Computed values

- cubic K2PdH6 (Fm-3m): DFT-r2SCAN mean Bader atomic volume of potassium 22.0 Å3, mean Bader atomic volume of palladium 18.1 Å3, mean Bader atomic volume of hydrogen 11.6 Å3
- tetragonal TaPt14Cu (P4/mmm): DFT-r2SCAN mean Bader atomic volume of tantalum 11.2 Å3, mean Bader atomic volume of platinum 15.8 Å3, mean Bader atomic volume of copper 10.0 Å3